[DFT-PBEsol] ordered Rb0.75K0.25H (Pm-3m), neutral v_{H} (next to 6 Rb), 32-atom cell: net spin magnetization integrated over the cell = 1 Bohr magnetons, highest spin moment of any atom = 0.015 Bohr magnetons
[HISS] NiBF5 (C2/c): net spin magnetization integrated over the cell = 8 Bohr magnetons, highest spin moment of any atom = 1.812 Bohr magnetons
[DFT (LDA)] ordered In0.5Ga0.375Al0.125P (Cm), neutral v_{P} (next to 1 Al and 3 In), 32-atom cell (remark: doubtful: the moment doesn't fit the electron count, so bands are partly filled on this k-mesh): net spin magnetization integrated over the cell = 0.540 Bohr magnetons, highest spin moment of any atom = 0.114 Bohr magnetons
[DFT (LDA)] Sc6GaN7 (I4/mmm), C_{N} (site 1 of 4), 14.3% C (remark: doubtful): net spin magnetization integrated over the cell = 0.101 Bohr magnetons, highest spin moment of any atom = 0.034 Bohr magnetons
[HLE17] YAP (YAlO3), Pb_{Y}, 1 in 8: net spin magnetization integrated over the cell = 1.002 Bohr magnetons, highest spin moment of any atom = 0.250 Bohr magnetons
[DFT-PBEsol] CaLu2O4 (Fd-3m), neutral v_{Lu}, 28-atom cell: net spin magnetization integrated over the cell = 3 Bohr magnetons, highest spin moment of any atom = 0.374 Bohr magnetons
[DFT-HSE06] In4Al3As6Sb (Cm), Pb_{In} (site 1 of 4), 1 in 12 (remark: doubtful): net spin magnetization integrated over the cell = 0.500 Bohr magnetons, highest spin moment of any atom = 0.065 Bohr magnetons
[TASK] CuSiF6 (P-1), O_{F} (site 1 of 3), 16.7% O: net spin magnetization integrated over the cell = 2 Bohr magnetons, highest spin moment of any atom = 0.854 Bohr magnetons
[DFT-r2SCAN] NbCrP (P31m), Cl_{P} (next to 6 Cr and 3 Nb), 1 in 9 (remark: doubtful): net spin magnetization integrated over the cell = 6.659 Bohr magnetons
[DFT-r2SCAN] KP (P212121), Te_{P} (6-fold site), 1 in 16: net spin magnetization integrated over the cell = 1 Bohr magnetons, highest spin moment of any atom = 0.245 Bohr magnetons
[BEEF-vdW] Na3MoCl6 (P-31c), Cr_{Mo}, 1 in 4: net spin magnetization integrated over the cell = 11.96 Bohr magnetons, highest spin moment of any atom = 2.931 Bohr magnetons
[r²SCAN+rVV10] Ba4HfO6 (R-3c), Ta substituting for Hf, 1 in 4: net spin magnetization integrated over the cell = 0.977 Bohr magnetons, highest spin moment of any atom = 0.083 Bohr magnetons
[mBEEF] Ag2TlBiCl6 (R3), neutral Ag vacancy (site 1 of 2), 30-atom cell (remark: doubtful: the moment doesn't fit the electron count, so bands are partly filled on this k-mesh): net spin magnetization integrated over the cell = 0.681 Bohr magnetons, highest spin moment of any atom = 0.155 Bohr magnetons
[SCAN+rVV10] thortveitite-type In2Si2O7, Pt_{In}, 1 in 6: net spin magnetization integrated over the cell = 1 Bohr magnetons, highest spin moment of any atom = 0.669 Bohr magnetons
[PBEsol+D3(BJ)] CdZn5O6 (Cm), neutral v_{Zn} (site 2 of 5), 24-atom cell (remark: doubtful: the moment doesn't fit the electron count, so bands are partly filled on this k-mesh): net spin magnetization integrated over the cell = 1.881 Bohr magnetons, highest spin moment of any atom = 0.374 Bohr magnetons
[DFT-PBEsol] Sc3ZnN (Imma), neutral Zn_{N}, 30-atom cell (remark: doubtful: the moment doesn't fit the electron count, so bands are partly filled on this k-mesh): net spin magnetization integrated over the cell = 0.735 Bohr magnetons, highest spin moment of any atom = 0.057 Bohr magnetons
[DFT-PBEsol] monoclinic Rb2KYF6, neutral v_{Y}, 40-atom cell: net spin magnetization integrated over the cell = 3 Bohr magnetons, highest spin moment of any atom = 0.561 Bohr magnetons
[DFT-r2SCAN] alpha-cristobalite GeO2 (P41212), Cd substituting for Ge, 6.25% Cd: net spin magnetization integrated over the cell = 2 Bohr magnetons, highest spin moment of any atom = 0.356 Bohr magnetons
[DFT-HSE06] Sc3InN4 (I4/mmm), C substituting for N (next to 2 In and 4 Sc), 12.5% C (remark: doubtful): net spin magnetization integrated over the cell = 0.223 Bohr magnetons, highest spin moment of any atom = 0.065 Bohr magnetons
[DFT-PBEsol] Nb2WCo8Al (R3m), Mo_{W}, 1 in 4 (remark: doubtful): net spin magnetization integrated over the cell = 3.346 Bohr magnetons
[DFT-PBEsol] Hg3Zn5S8 (Pm), neutral Hg vacancy (site 3 of 3), 32-atom cell (remark: doubtful): net spin magnetization integrated over the cell = 0.307 Bohr magnetons, highest spin moment of any atom = 0.053 Bohr magnetons
[DFT-r2SCAN] Ag2WSe4, tungsten-site vanadium in a sheet, 1 in 4 (remark: doubtful): net spin magnetization integrated over the cell = 0.500 Bohr magnetons, highest spin moment of any atom = 0.053 Bohr magnetons
[DFT-r2SCAN] ordered Mg0.125Cd0.875O (P3m1), Au_{Cd} (site 2 of 3), 1 in 21: net spin magnetization integrated over the cell = 1 Bohr magnetons, highest spin moment of any atom = 0.330 Bohr magnetons
[rVV10] ordered Ga0.75Al0.25Se0.5S0.5 (P3m1), neutral Ga_{Se} (site 1 of 2), 32-atom cell (remark: doubtful: the moment doesn't fit the electron count, so bands are partly filled on this k-mesh): net spin magnetization integrated over the cell = 0.556 Bohr magnetons, highest spin moment of any atom = 0.099 Bohr magnetons
[B3PW91] Zn3Ga2Si3N8 (Cmm2), Al_{Zn} (4-fold site), 1 in 6 (remark: doubtful): net spin magnetization integrated over the cell = 0.000 Bohr magnetons, highest spin moment of any atom = 0.000 Bohr magnetons
[r²SCAN+D3(BJ)] B4 MgSe, Ga_{Mg}, 1 in 24: net spin magnetization integrated over the cell = 1 Bohr magnetons, highest spin moment of any atom = 0.277 Bohr magnetons
[MS-PBEl] Tl2InTiCl6 (R-3), Pt_{Ti}, 1 in 4 (remark: doubtful): net spin magnetization integrated over the cell = 1.99 Bohr magnetons
[DFT (LDA)] Na2ThF6 (P-31m), neutral v_{F}, 27-atom cell: net spin magnetization integrated over the cell = 1 Bohr magnetons, highest spin moment of any atom = 0.241 Bohr magnetons
[DFT-PBEsol] SrTa4O11 (P6322), Na_{Ta} (site 1 of 2), 1 in 8: net spin magnetization integrated over the cell = 4 Bohr magnetons, highest spin moment of any atom = 0.485 Bohr magnetons
[DFT-r2SCAN] BiGaO3 (Pcca), Hf_{Bi}, 1 in 8: net spin magnetization integrated over the cell = 1 Bohr magnetons, highest spin moment of any atom = 0.120 Bohr magnetons
[DFT-PBEsol] Cd2GeAs4 (Pnma), Mn_{Ge}, 1 in 4 (remark: doubtful: the moment doesn't fit the electron count, so bands are partly filled on this k-mesh): net spin magnetization integrated over the cell = 3.653 Bohr magnetons, highest spin moment of any atom = 3.250 Bohr magnetons
[PBEsol+D3(BJ)] alpha′-AlH3, neutral v_{H} (site 4 of 4), 72-atom cell: net spin magnetization integrated over the cell = 1 Bohr magnetons, highest spin moment of any atom = 0.079 Bohr magnetons